Calculated properties

| crystal | symmetry | case | functional | remark | result |
|---|---|---|---|---|---|
| ordered Mg0.25Cd0.75Te0.25Se0.75 | #160 | - | GGA-PBEsol | - | harmonic average of the effective mass of holes over crystal directions 0.236 mₑ; G_VRH 14.37 GPa; E_Hill 39.16 GPa; C11 70.96 GPa; C12 37.80 GPa |
| CInOY | #186 | - | OFR2 | - | harmonic average of the effective mass of holes over crystal directions 0.524 mₑ; median of the optical transition energies 4.602 eV |
| F6K2NNa | #225 | - | GGA-PBEsol | doubtful | harmonic average of the effective mass of holes over crystal directions 6.433 mₑ |
| Al3CuIn2Se8 | #81 | - | GGA-PBEsol | doubtful | harmonic average of the effective mass of holes over crystal directions 1.188 mₑ |
| C10H12O8 | #2 | at 2 GPa | rVV10 | doubtful | harmonic average of the effective mass of holes over crystal directions 4.434 mₑ |
| AgF2LiPb2Te2 | #115 | - | GGA-PBEsol | doubtful | harmonic average of the effective mass of holes over crystal directions 0.718 mₑ |
| C12H8AgN5O3 | C2 | at 2 GPa | r2SCAN+D3(BJ)-ATM | - | harmonic average of the effective mass of holes over crystal directions 3.963 mₑ |
| GaAl3P4 | Amm2 | - | r²SCAN | - | harmonic average of the effective mass of holes over crystal directions 0.322 mₑ |
| C7H4Br2O | #11 | - | DFT-LDA | - | harmonic average of the effective mass of holes over crystal directions 1.271 mₑ |
| C13H10N4Te5 | #5 | +1.5% biaxial strain in the (010) plane, other dimensions held | rVV10 | - | harmonic average of the effective mass of holes over crystal directions 1.115 mₑ; ΔE vs. the undeformed cell 0.780 meV atom⁻¹; avg. in-plane stress (+ = tension) 0.513 GPa |
| Ge2MgO5Sn2 | #8 | - | HISS | doubtful: the cell's symmetry or starting geometry may have kept it from a lower structure | harmonic average of the effective mass of holes over crystal directions 1.414 mₑ |
| cristobalite-type GeO2 | #92 | - | MS2 | - | harmonic average of the effective mass of holes over crystal directions 2.647 mₑ |